Simulation summary

Within ωB97M-V//ωB97X-D3(BJ), the gas-phase reaction GeH3OCH3 + CH3OH → GeH2(OCH3)2 + H2 is found to have an Eckart tunneling coefficient of the highest-lying transition state at 100 °C of 3.2, an Eckart tunneling coefficient of the highest-lying transition state at 200 °C of 2, an Eckart tunneling coefficient of the highest-lying transition state at 300 °C of 1.6 and an Eckart tunneling coefficient of the highest-lying transition state at 400 °C of 1.4.

Within ωB97M-V//ωB97X-D3(BJ), the gas-phase silylation Ti(N(CH3)2)4 + SiH2Cl2 → Ti(N(CH3)2)3(SiHCl2) + HN(CH3)2 is found to have an Eckart tunneling coefficient of the highest-lying transition state at 100 °C of 2, an Eckart tunneling coefficient of the highest-lying transition state at 200 °C of 1.6, an Eckart tunneling coefficient of the highest-lying transition state at 300 °C of 1.4 and an Eckart tunneling coefficient of the highest-lying transition state at 400 °C of 1.3.

Within ωB97M-V//ωB97X-D3(BJ), the addition reaction MoOCl3 + BCl3 → Mo(BCl2O)Cl4 in the gas phase is found to have an Eckart tunneling coefficient of the highest-lying transition state at 100 °C of 1, an Eckart tunneling coefficient of the highest-lying transition state at 200 °C of 1, an Eckart tunneling coefficient of the highest-lying transition state at 300 °C of 1 and an Eckart tunneling coefficient of the highest-lying transition state at 400 °C of 1.

Within ωB97M-V//ωB97X-D3(BJ), the gas-phase protolysis MoH2Cp2 + CH3CH2OH → MoH(CH3CH2O)Cp2 + H2 is found to have an Eckart tunneling coefficient of the highest-lying transition state at 100 °C of 4.9, an Eckart tunneling coefficient of the highest-lying transition state at 200 °C of 2.4, an Eckart tunneling coefficient of the highest-lying transition state at 300 °C of 1.7 and an Eckart tunneling coefficient of the highest-lying transition state at 400 °C of 1.5.